{"formula": "Zr2NiN", "sg": "No. 63", "xc": "DFT-r2SCAN", "rms Fermi velocity [10⁵ m/s]": 3.42, "plasma frequency anisotropy ω_p,max/ω_p,min": 1.35}
{"formula": "ScRh2B2", "sg": "No. 144", "xc": "DFT-r2SCAN", "rms Fermi velocity [10⁵ m/s]": 1.81}
{"formula": "ZrCoAl", "sg": "No. 189", "xc": "DFT-r2SCAN", "rms Fermi velocity [10⁵ m/s]": 2.48}
{"formula": "NaSr2Sn3", "sg": "No. 63", "xc": "r²SCAN+rVV10", "rms Fermi velocity [10⁵ m/s]": 5.29, "smallest principal plasma frequency [eV]": 0.60, "ρλ product [10⁻¹⁶ Ω m²]": 54.2, "minimum ρλ over the transport axes [10⁻¹⁶ Ω m²]": 22.8, "ρλ figure of merit along the least favorable axis [10⁻¹⁶ Ω m²]": 649.2, "largest plasma energy ħω_p along any direction [eV]": 3.38}